formula & system & theory & mean basal-plane Born effective charge of Al (⊥ c) [e] & mean Z*∥(Al), parallel to c [e] & mean basal-plane Born effective charge of Zr (⊥ c) [e] & mean Z*∥(Zr), parallel to c [e] & mean basal-plane Born effective charge of N (⊥ c) [e] & mean Z*∥(N), parallel to c [e] \\
\hline
wurtzite AlN with zirconium substituted on 18.8% of cation sites and a compensating cation-vacancy concentration of 6.25% of cation sites & zero external stress, random alloy modelled by one Al₃₆Zr₉N₄₈ SQS & r2SCAN+rVV10 & 2.63 & 2.77 & 3.91 & 4.51 & -2.71 & -2.92 \\